Calculated properties

4H-SiC (P6_3mc), B–Mg defect pair (B_Si–Mg_Si), polytype: 4H, charge: 0, electron spin: 3/2, sites: quasi-cubic Si + quasi-cubic Si, symmetry: ~C1 by HSE06 (remark: such values missed their lab check; the ground state is unsure; not corrected for spin contamination; values under 150 MHz may be the supercell's; D's sign means little) → spin-spin contribution to the zero-field splitting D -290 MHz, magnitude of the spin-spin contribution to the fine-structure parameter E 83 MHz
monoclinic HfO2 (P2_1/c), Ca–N defect pair (Ca_Hf–N_O), +1 charge state, total spin 1, O site with 3 bonds to Hf averaging 2.08 Å, approximate point group C1 by r2SCAN on HSE06 geometries (remark: such values missed their lab check; not corrected for spin contamination) → spin-spin contribution to the zero-field splitting D 37395 MHz, magnitude of the spin-spin contribution to the fine-structure parameter E 234 MHz